r2SCAN predicts that Fe2Pt4Si (space group P4/mmm) has a magnetic moment of 1.03 μ_B/atom.

r²SCAN+rVV10 predicts that CsMn2Se3 (space group Cmcm) has a magnetic moment of 0.00 μ_B/atom.

r²SCAN+U gives V2O5 (space group P212121) a magnetic moment of 0.00 μ_B/atom.

r2SCAN predicts that NaCa3GaSb2Te2 (space group P21/c) has a magnetic moment of 0.00 μ_B/atom.

r2SCAN gives Sc6GeSe5 (space group C2/m) a magnetic moment of 0.00 μ_B/atom.

r2SCAN predicts that SrReO4 (space group I41/a) has a magnetic moment of 0.00 μ_B/atom.

r2SCAN predicts that Hf3WC4 (space group R-3m) has a magnetic moment of 0.00 μ_B/atom.

r²SCAN+rVV10 gives HgGeTeO6 (space group P312) a magnetic moment of 0.00 μ_B/atom.

r2SCAN gives Hf8In4N5 (space group P-3m1) a magnetic moment of 0.00 μ_B/atom.

PBEsol predicts that Nb4Pt4In3Ga (space group P-43m) has a magnetic moment of 0.00 μ_B/atom.

r2SCAN predicts that YRh3Be (space group Pm-3m) has a magnetic moment of 0.00 μ_B/atom.

r2SCAN predicts that SmFeC2 (space group Amm2) (remark: 4f moments left out) has a magnetic moment of 0.00 μ_B/atom.